Compound  Space group  Case  Functional  Remark  Result
cubic HfNbF$_6$  Fm-3m  -  DFT (LDA)  doubtful: a missing or small moment may come from starting with too little spin, or none  density of states within about 0.2 eV of the Fermi level 1.266 states/eV per atom
orthorhombic Ce$_2$O$_2$Cl$_5$  Cmmm  -2.25% biaxial strain in the (010) plane, other dimensions held  MS0  -  density of states within about 0.2 eV of the Fermi level 0.601 states/eV per atom; energy relative to the unstrained cell 14.24 meV/atom; mean in-plane stress, positive in tension -3.798 GPa
tetragonal CoAlGe  P4/nmm  -  DFT (r2SCAN)  -  density of states within about 0.2 eV of the Fermi level 0.321 states/eV per atom; spin polarisation near the Fermi level 19.12 %; largest spin moment on one atom 0.660 μB
tetragonal yttrium disilicide  -  +1.2% biaxial strain in the (001) plane  DFT-PBEsol  -  density of states within about 0.2 eV of the Fermi level 0.441 states/eV per atom; energy relative to the unstrained cell 1.180 meV/atom; mean in-plane stress, positive in tension 1.067 GPa
PdNb$_2$Se$_6$  -  2D slab  rev-vdW-DF2  -  density of states within about 0.2 eV of the Fermi level 0.211 states/eV per atom
hexagonal Hf$_4$C$_2$GeZn  P-6m2  -  DFT-PBEsol  -  density of states within about 0.2 eV of the Fermi level 0.467 states/eV per atom
cubic Ca$_6$In$_2$O  Fm-3m  -  PBEsol+D3(BJ)  -  density of states within about 0.2 eV of the Fermi level 1.068 states/eV per atom
orthorhombic LaCoO$_3$ (lanthanum cobalt oxide)  Imma  at 3 GPa  DFT-PBEsol  -  density of states within about 0.2 eV of the Fermi level 0.737 states/eV per atom; spin polarisation near the Fermi level -60.52 %; largest spin moment on one atom 0.935 μB
rhombohedral TiVN$_2$  R-3m  -1.5% biaxial strain in the (0001) plane  TM  -  density of states within about 0.2 eV of the Fermi level 0.580 states/eV per atom
1T-hafnium ditelluride  P-3m1  +1.6% uniaxial strain along [11-20], other dimensions held  OFR2  -  density of states within about 0.2 eV of the Fermi level 0.180 states/eV per atom; mean Fermi velocity 3.402 10⁵ m/s
tetragonal Ti$_4$MnPd$_3$  P4/mmm  -  r2SCAN+rVV10  -  density of states within about 0.2 eV of the Fermi level 1.030 states/eV per atom
orthorhombic Sc$_2$MnNi$_3$  Cmmm  +0.8% uniaxial strain along [001]  DFT-PBEsol  -  density of states within about 0.2 eV of the Fermi level 0.714 states/eV per atom; spin polarisation near the Fermi level -25.13 %; largest spin moment on one atom 3.323 μB; energy relative to the unstrained cell 0.206 meV/atom; uniaxial stress, positive in tension 0.676 GPa
Ge2Si2C  Imm2  at 12 GPa  DFT-PBEsol  doubtful: the k-mesh, or the interpolation on it, may be too coarse  density of states within about 0.2 eV of the Fermi level 0.120 states/eV per atom
bcc tantalum metal  -  -  hybrid DFT (HSE06)  -  density of states within about 0.2 eV of the Fermi level 1.068 states/eV per atom; mean Fermi velocity 7.089 10⁵ m/s
Sc4RhCo2Hg  R-3m  +2.4% biaxial strain in the (0001) plane, other dimensions held  DFT (r2SCAN)  -  density of states within about 0.2 eV of the Fermi level 0.643 states/eV per atom; spin polarisation near the Fermi level -5.30 %; largest spin moment on one atom 1.697 μB
orthorhombic Hf$_2$Ti$_2$PdCu  Cmmm  -3.6% biaxial strain in the (001) plane  OFR2  -  density of states within about 0.2 eV of the Fermi level 0.656 states/eV per atom
Pd5AuSb  P4/mmm  -  WC  -  density of states within about 0.2 eV of the Fermi level 0.523 states/eV per atom
orthorhombic ZrRhPdCu  Pmmm  -  WC  -  density of states within about 0.2 eV of the Fermi level 0.211 states/eV per atom; mean Fermi velocity 3.950 10⁵ m/s
tetragonal BaCrS$_2$  P4/nmm  -3% biaxial strain in the (001) plane  DFT-PBEsol  -  density of states within about 0.2 eV of the Fermi level 0.228 states/eV per atom; spin polarisation near the Fermi level 13.84 %; largest spin moment on one atom 3.263 μB; magnetocrystalline anisotropy (positive for an easy axis) 0.065 meV/atom; magnetocrystalline anisotropy per volume (positive for an easy axis) 0.479 MJ/m³; orbital moment of the most magnetic element -0.020 μB
monoclinic ZrTiTe$_4$  P2/m  +2% uniaxial strain along [001]  rev-vdW-DF2  -  density of states within about 0.2 eV of the Fermi level 0.373 states/eV per atom; energy relative to the unstrained cell 2.423 meV/atom; uniaxial stress, positive in tension 1.415 GPa
hexagonal SrZnSi  P-6m2  -  DFT (r2SCAN)  -  density of states within about 0.2 eV of the Fermi level 0.326 states/eV per atom; mean Fermi velocity 4.218 10⁵ m/s; shear modulus (Hill average) 41.73 GPa; Young's modulus (Hill average) 99.89 GPa; elastic constant C11 133.8 GPa; elastic constant C12 31.10 GPa
monoclinic Ag$_2$HgSiSe$_3$Te  Cm  -  DFT (LDA)  -  density of states within about 0.2 eV of the Fermi level 0.067 states/eV per atom
hexagonal LaCuPb  P6$_3$mc  -0.75% biaxial strain in the (10-10) plane  DFT-PBEsol  -  density of states within about 0.2 eV of the Fermi level 0.188 states/eV per atom; energy relative to the unstrained cell 0.994 meV/atom; mean in-plane stress, positive in tension -0.885 GPa
orthorhombic Co$_5$Zn$_3$  Cmmm  -  DFT-PBEsol  -  density of states within about 0.2 eV of the Fermi level 1.357 states/eV per atom; spin polarisation near the Fermi level -80.90 %; largest spin moment on one atom 1.587 μB
tetragonal FeIr$_4$In$_3$  P4/mmm  +2.4% biaxial strain in the (001) plane  DFT-PBEsol  -  density of states within about 0.2 eV of the Fermi level 0.479 states/eV per atom; spin polarisation near the Fermi level -34.80 %; largest spin moment on one atom 3.208 μB; orbital moment of the most magnetic element 0.092 μB; energy relative to the unstrained cell 8.409 meV/atom; mean in-plane stress, positive in tension 2.695 GPa
orthorhombic TiVB$_2$  Pmc2$_1$  at 15 GPa  BEEF-vdW  -  density of states within about 0.2 eV of the Fermi level 0.421 states/eV per atom
orthorhombic Sr$_2$Au$_3$Ag$_4$  Fmmm  -0.75% uniaxial strain along [001]  DFT-PBEsol  -  density of states within about 0.2 eV of the Fermi level 0.330 states/eV per atom; energy relative to the unstrained cell 0.334 meV/atom; uniaxial stress, positive in tension -0.783 GPa
tetragonal MnCu$_5$P  P4/mmm  -  WC  -  density of states within about 0.2 eV of the Fermi level 0.478 states/eV per atom; spin polarisation near the Fermi level -22.92 %; largest spin moment on one atom 3.640 μB
rhombohedral V$_2$CAs$_2$  R-3m  -0.75% biaxial strain in the (0001) plane  rev-vdW-DF2  doubtful: the average over energy may be far from the value at the Fermi level itself, and can even change the other way  density of states within about 0.2 eV of the Fermi level 0.737 states/eV per atom
rhombohedral Mn$_3$Pt$_2$Fe$_3$  R-3m  -  hybrid DFT (HSE06)  not the ground state; doubtful: the run may have ended in a false, metastable or unconverged electronic or spin state  density of states within about 0.2 eV of the Fermi level 0.215 states/eV per atom; spin polarisation near the Fermi level 27.04 %; largest spin moment on one atom 3.922 μB
cubic Y$_3$PbC  Pm-3m  -1.6% biaxial strain in the (110) plane  DFT (r2SCAN)  -  density of states within about 0.2 eV of the Fermi level 0.440 states/eV per atom; energy relative to the unstrained cell 7.533 meV/atom; mean in-plane stress, positive in tension -3.206 GPa
anti-CdI2-type dititanium oxide  -  -3% uniaxial strain along [1-100]  DFT (r2SCAN)  -  density of states within about 0.2 eV of the Fermi level 0.337 states/eV per atom; mean Fermi velocity 4.030 10⁵ m/s; energy relative to the unstrained cell 10.58 meV/atom; uniaxial stress, positive in tension -8.848 GPa